DFT results

Within DFT-r2SCAN, HfW4C5 in R3m is found to have a ΔHf of -0.26 eV/atom. Within r2SCAN+rVV10, Cu2Fe2WS5 in P-1 is found to have a ΔHf of -0.53 eV/atom. Ca2Mg3CdNiS7 in Pc was studied in DFT-r2SCAN, where its mean atomic volume equals 22.8 Å3/atom. Within r2SCAN+rVV10, Eu(SH)Br in P63mc is found to have a ΔHf of -1.50 eV/atom. Within DFT-r2SCAN, Ir2OsO6 in Pnnm is found to have a mean atomic volume of 10.6 Å3/atom. AgAu4Zn2Al in P4/mmm was studied in r2SCAN+rVV10, where its ΔHf equals -0.21 eV/atom. Within r2SCAN+U+rVV10, Sn2VO5 in P21/c is found to have a mean atomic volume of 12.2 Å3/atom. Within r2SCAN+U, FeScRuO5 in Cc is found to have a mass density of 5.26 g/cm3 and an energy relative to the most stable decomposition products of 70 meV/atom. YCu2 in Imma (spin-unpolarized) was studied in DFT-r2SCAN, where its ΔHf equals -0.25 eV/atom. The (211) surface of V4MnCo3 in Im-3m was studied in DFT-r2SCAN, where its surface energy per unit area equals 2.95 J/m^2. BiAl2Se5 in P21/c was studied in r2SCAN+rVV10, where its net spin moment equals 0.00 μ_B/atom. Sr2Fe2As3P in Pm (double counting: fixed, bands: pbesol, kelvin: 600) was studied in PBEsol+DMFT at 600 K with a fixed double counting, where its magnetic-ion character at the poorer band edge in DMFT, set to 0 if gapless or if a wide band determines the gap equals 0.00 %. Within DFT-r2SCAN, PdTaBO6 in P2/c is found to have a mean atomic volume of 10.1 Å3/atom. K3CuSb2 in P21/c was studied in DFT-r2SCAN, where its ΔHf equals -0.43 eV/atom. Within DFT-r2SCAN, GeNb2O5 in P-1 is found to have a mass density of 4.66 g/cm3, an energy relative to the most stable decomposition products of 74 meV/atom, a cohesive energy of 6.32 eV/atom and a total density of states (TDOS) at EF of 0.15 per eV per atom. YIn3N4 in Pmn21 was studied in DFT-r2SCAN, where its ΔHf equals -0.50 eV/atom. Experimentally, Sb2O5 (C2/c) has a formation enthalpy of -234 kcal/mol (298 K) and a cohesive energy of 4.2 eV per atom. Sb2O5 (antimony pentoxide) in C2/c was studied in the RPA on formation and cohesion (on r2SCAN's orbitals), where its ΔEf^RPA equals -1.42 eV/atom and its atomisation energy per atom within the random phase approximation (RPA) equals 3.96 eV/atom. NaPdZn in P4/nmm was studied in DFT-r2SCAN, where its mean atomic volume equals 21.7 Å3/atom. Within r2SCAN+rVV10, GeSb2Se5 in P21/m (no spin) is found to have a theoretical minimum direct energy gap of 0.74 eV. GdRuO4 in Pc was studied in DFT-r2SCAN, where its ΔHf equals -2.19 eV/atom. Mg5Mn3O8 in R-3m (u: 6.6, double counting: following, bands: pbesol, kelvin: 600) was studied in PBEsol+DMFT at 600 K with U = 6.6 eV, paramagnetic, where its DMFT bandgap Eg in the PM phase equals 4.2 eV, its largest PM-state long-lived site magnetic moment along one axis calculated with DMFT equals 4.84 Bohr magnetons and its largest DMFT instantaneous on-site magnetic moment (z component) equals 4.86 Bohr magnetons. Dy2ScGe2 in P4/mbm (compare: mixture) was studied in RPBE against the same mixture, where its RPBE energy relative to the mixture of competing phases equals 17 meV/atom. Within DFT-r2SCAN, Re9Os9B2 in P-6m2 is found to have a ΔHf of -0.12 eV/atom. NaAgSiF6 in P21/c was studied in DFT-r2SCAN, where its mean atomic volume equals 12.9 Å3/atom. cubic arsenic trioxide was studied in DFT-r2SCAN, where its net spin moment equals 0.00 μ_B/atom. Within r2SCAN+rVV10, HfTa2O7 in P21/c is found to have a ΔHf of -3.33 eV/atom. Within HSE06+D3, MnGeTeO6 in P321 is found to have a maximum atomic magnetic moment μ_max of 4.18 Bohr magnetons, a μ_0M_s of 0.00 T and a min(E_non-FM) − EFM of -7 meV per magnetic atom. Within r2SCAN+rVV10, PmTaBr8 in P-1 is found to have a mean atomic volume of 32.3 Å3/atom. Within DFT-r2SCAN, CaFe4Al6Si2 in Immm is found to have a mean atomic volume of 14.0 Å3/atom. Within r2SCAN+rVV10, V3As2Se3 in P-1 is found to have a mass density of 6.08 g/cm3, an energy relative to the most stable decomposition products of 77 meV/atom, a cohesive energy of 4.38 eV/atom and a total density of states (TDOS) at EF of 0.21 per eV per atom. KGa2Te6Cl9 in P1 was studied in DD-r2SCANH with spin-orbit coupling, where its DD-r2SCANH minimum direct gap minus fundamental gap equals 0.06 eV. CaCuBi in P63/mmc (compare: mixture) was studied in RPBE, where its volume calculated with the RPBE functional equals 26.54 Å3/atom and its E_form (GGA-RPBE) equals -0.469 eV/atom.